We ran HSE06+D3(BJ) on an S vacancy in the near-interface region of amorphous Al₂O₃ on a single MoS₂ layer (1.5 Å from interface 2 on the monolayer MoS₂ side, 3-fold Mo-coordinated site) (remark: one site in one model; this method missed its lab check) and found that its isotropic Mo-95 hyperfine coupling constant of the atom with the largest spin density, charge state -2 is 35.4 MHz.